First-principles data

## Ni4CuAl3 (P4/mmm), neutral Ni(Cu), 32-atom supercell, elemental reference states
r2SCAN+rVV10 results
defect formation energy: 0.2 eV

## ordered Sn0.5Ge0.5S0.5Se1.5 (P3m1), neutral Ge(Sn) (next to 3 S and 3 Se), 36-atom supercell, elemental reference states
SevenNet-l3i5+D3(BJ) (machine-learned potential) results
defect formation energy: 0.6 eV

## Sb4Se3 (R-3m), neutral Se vacancy (3-fold site), 28-atom cell, Se-rich
LDA results
remark: doubtful: it includes the strain energy of another functional's geometry
defect formation energy: 2.0 eV

## SrCa2Cu2 (Cc), neutral Cu-on-Ca antisite (3-fold site), 30-atom cell, from the pure elements
LDA results
remark: doubtful: it includes the strain energy of another functional's geometry
defect formation energy: 1.6 eV

## Mg13Co (C2/m), neutral V(Mg) (site 1 of 5), 28-atom host supercell, Mg-rich regime
r2SCAN-L results
remark: doubtful: it includes the strain energy of another functional's geometry
defect formation energy: 0.9 eV

## Y8ZnTe4Se3 (R-3m), neutral Te(i), 32-atom supercell, elemental reference states
r2SCAN results
remark: doubtful
defect formation energy: 1.2 eV

## Ga2MnWO8 (Cmmm), neutral O(i), 24-atom supercell, elemental reference states
HSE06 results
remark: doubtful: it includes the strain energy of another functional's geometry
defect formation energy: 2.5 eV

## ordered In0.5Ga0.5F3 (P-31c), neutral H(i), 48-atom supercell, elemental reference states
r2SCAN results
defect formation energy: 2.1 eV